First-principles data

When a neutral Br interstitial in Rb2TiBr6 (space group Fm-3m) (36-atom cell) is calculated with DD-RSH-CAM (remark: doubtful), the calculated largest gap near E$_{F}$ is 2.026 eV, the calculated energy gap between occupied and unoccupied states is 2.026 eV, the total spin moment m$_{s}$ of the cell is 1 μ_B and the largest local magnetic moment (spin contribution) is 0.420 μ_B. We ran MACE-MPA-0 (machine-learned potential) on LaN$_{2}$ (space group C2/c) and found that its atomic volume is 15.8 Å³/atom. When a Mg$_\text{Zn}$ center in ZnAg$_{3}$Sr$_{2}$ (space group Fmmm) (1 in 6) is calculated with SOGGA, the density of states within about 0.4 eV of the Fermi energy is 0.516 states/eV per atom. When InIr$_{4}$La$_{2}$As$_{3}$ (space group P$\bar{4}$m2) is calculated with r2SCAN, the lattice constant a is 4.190 angstrom and the c-axis lattice parameter is 10.99 angstrom. When Zn substituting for Ga in MgHfRhGa (space group F-43m) (1 in 8) is calculated with r2SCAN, the energy of substitution is 0.28 eV. We ran PET-MAD-S 1.6 (machine-learned potential) on a Sr$_\text{Ca}$ center (4-fold site) in Ga$_{3}$Ca$_{5}$ (space group Fmmm) (1 in 20) and found that its energy of substitution is 0.19 eV. We ran PET-OMAD-S (machine-learned potential) on the (11-20) surface of Mo4GaGeC2 (space group P-6m2) (4.6 Å film) and found that its E$_{surf}$ is 2.35 J m-2. We ran r2SCAN on AlGa$_{3}$PAs$_{3}$ (space group Pmm2) and found that its orientationally averaged effective hole mass (harmonic average) is 0.195 m_0.